Formula & Method & Remark & Result \\
\hline
Ti(NH)Cl4* fragmentation step giving TiCl4* + NH* on a TiN(100) slab with an N/Ti mixed termination & rev-vdW-DF2 & this method missed its lab check; the barrier may be too low, as DFT didn't follow the whole path & activation barrier relative to the adsorbed reactant 1.99 eV \\
surface reaction CNH_ads → CN_ads + H_ads on single-crystal Rh(111) & RPBE//rev-vdW-DF2 & - & activation barrier relative to the adsorbed reactant 1.21 eV \\
dissociation of adsorbed SiH3SiH2SiH2 into adsorbed SiH3SiH2 and SiH2 on Si-terminated hexagonal MoSi2(10-11) & rev-vdW-DF2 & this method missed its lab check; a bond is so stretched that an adsorbate may be little more than its pieces; the saddle has no imaginary mode on a rigid slab; a lower path, on which other bonds change too, may exist; the barrier may be far too high, as the path may not begin at the reactant's lowest pose & activation barrier relative to the adsorbed reactant 0.54 eV \\
surface reaction BCl2_ads → BCl_ads + Cl_ads on single-crystal W(110) & RPBE//rev-vdW-DF2 & - & activation barrier relative to the adsorbed reactant 0.05 eV \\
the reaction CH2C(C)CH2* → CH2CC* + CH2* on Ru(10-11) & RPBE//rev-vdW-DF2 & - & activation barrier relative to the adsorbed reactant 0.83 eV \\
the reaction cyclo[C(O)CCCHCHCHCHCH]* → CCCHCHCHCHCHCO* on Cu(111) & RPBE//rev-vdW-DF2 & a lower path, on which other bonds change too, may exist & activation barrier relative to the adsorbed reactant 1.74 eV \\
C6H6* → cyclo[CCHCHCHCHCH]* + H* on the Mo(110) surface & optB88-vdW//rev-vdW-DF2 & the same calculation in rev-vdW-DF2 missed its lab check & activation barrier relative to the adsorbed reactant 0.89 eV; transition-state energy referenced to the vapour-phase reactant -1.44 eV \\
the reaction TiI3* → TiI2* + I* on Si-terminated TiSi(210) (axes b < c < a) & optB88-vdW//rev-vdW-DF2 & the same calculation in rev-vdW-DF2 missed its lab check; the top lies below the separated reactants or products & activation barrier relative to the adsorbed reactant 0.46 eV \\